Calculated properties

| formula | space group | system | method | closest separation of the F atom pair [Å] |
|---|---|---|---|---|
| Hf$_{9}$Zr$_{3}$N$_{5}$F | P$\bar{1}$ | dopants close together | r2SCAN meta-GGA | 2.754 |